{"compound": "tetragonal Y-Mn-Ga-Al compound YMn4Ga4Al4", "space_group": "No. 139", "system": "double counting: fixed, kelvin: 600, wavelength: 633", "method": "r2SCAN+DMFT at 600 K with a fixed double counting", "DMFT reflectance at 633 nm [%]": 51, "α_DMFT(λ = 633 nm) [per μm]": 57.4, "∫σ_DMFT(ω)dω/∫σ_band(ω)dω for ħω below 0.5 eV [%]": 83, "α_sol (flat metal surface, DMFT) [%]": 45, "T_vis of a 10 nm metal film from DMFT [%]": 24}